DFT results

Crystal, Space group, Method, E_form [eV atom⁻¹]
MoP, Fm-3m, r2SCAN meta-GGA, 0.01